Simulation summary

At the GGA-PBEsol level, ScTi14FeC15H (001) (I-4m2) shows a surface energy σ of 1.91 J/m2.
According to r²SCAN, the (111) surface of LuScVFe3 intermetallic (P213) has a surface energy σ of 2.00 J/m2.
At the r²SCAN level, the (102) surface of vanadium phosphide (V2P) (Amm2) shows a surface energy σ of 1.89 J/m2.
According to r²SCAN+U, RuScNi2Ba4O12 (11-20) (R3m) has a surface energy σ of 1.03 J/m2.
According to r²SCAN, RaTl2GeTe4 (110) (P-421c) (remark: may be polar) has a surface energy σ of 0.33 J/m2.
At the r²SCAN level, the (001) surface of manganese cobalt germanide (Mn2CoGe) (I-4m2) shows a surface energy σ of 1.62 J/m2.
According to r²SCAN, the (121) surface of molybdenum manganese boride (MoMn2B4) (Immm) has a surface energy σ of 1.98 J/m2.
According to r²SCAN, the (10-11) surface of tungsten osmium carbide (W3OsC2) (P-6m2) has a surface energy σ of 3.59 J/m2.
At the GGA-PBEsol level, the (021) surface of zirconium oxide (Zr3O) (Cmc21) shows a surface energy σ of 1.87 J/m2.
At the r²SCAN+rVV10 level, the (10-14) surface of potassium scandium telluride (KScTe2) (R-3m) shows a surface energy σ of 0.37 J/m2.
At the r²SCAN level, NbTiMg2O5N (-113) (P-1) shows a surface energy σ of 1.09 J/m2.
At the r²SCAN level, OsAlBiNaO6 (02-21) (R3) (remark: may be polar) shows a surface energy σ of 1.03 J/m2.
According to r²SCAN, the (100) surface of iron vanadium oxide (Fe13V8O32) (C2/m) has a surface energy σ of 0.98 J/m2.
At the r²SCAN level, the (110) surface of FePt2Cu (I4/mmm) shows a surface energy σ of 2.28 J/m2.
According to r²SCAN, cubic ZrN (100) has a surface energy σ of 1.59 J/m2.
At the r²SCAN+rVV10 level, SnPo (331) (Fm-3m) shows a surface energy σ of 0.42 J/m2.
At the GGA-PBEsol level, the (010) surface of yttrium iron silicide (YFeSi2) (Cmcm) (non-spin-polarized) shows a surface energy σ of 1.57 J/m2.
According to r²SCAN, the (011) surface of niobium tungsten cobalt boride (Nb2WCoB3) (Cmcm) has a surface energy σ of 3.64 J/m2.
According to r²SCAN, the (01-11) surface of zirconium niobium manganese silicide (ZrNb3Mn6Si2) (P3m1) has a surface energy σ of 2.31 J/m2.
At the r²SCAN level, the (210) surface of cesium barium chloride (Cs6BaCl8) (Fm-3m) shows a surface energy σ of 0.20 J/m2.
According to r²SCAN, the (101) surface of PbZrS3 (Pnma) has a surface energy σ of 0.24 J/m2.
At the r²SCAN level, the (010) surface of cobalt germanide (Co7Ge3) (C2/m) shows a surface energy σ of 1.56 J/m2.
At the r²SCAN level, the (331) surface of gadolinium nickel oxide (GdNi2O4) (Fd-3m) shows a surface energy σ of 1.12 J/m2.
According to r²SCAN+U, the (10-1) surface of Mg3V7Si5O20 (C2/m) has a surface energy σ of 2.12 J/m2.
According to r²SCAN, the (111) surface of neodymium nickel platinum oxide (Nd2NiPtO6) (P21/c) has a surface energy σ of 1.57 J/m2.
At the r²SCAN level, the (001) surface of erbium rhodium silicide (Er2RhSi2) (C2/m) shows a surface energy σ of 1.40 J/m2.
According to r²SCAN, the (100) surface of Ta5Re2Os8Al5 intermetallic (P4/mmm) has a surface energy σ of 2.91 J/m2.
According to r²SCAN, double perovskite TiMgNd2O6 (111) has a surface energy σ of 1.34 J/m2.
According to r²SCAN, the (01-12) surface of platinum aluminum oxide (Pt3AlO2) (P3m1) has a surface energy σ of 1.57 J/m2.
At the r²SCAN+rVV10 level, PdS2O7 (201) (P-4n2) (remark: perhaps lowered by a distortion) shows a surface energy σ of 0.42 J/m2.
At the r²SCAN level, V3CP (010) (Pnma) shows a surface energy σ of 2.31 J/m2.
At the r²SCAN level, the (101) surface of AgAu2AsS4 (I-42m) shows a surface energy σ of 0.03 J/m2.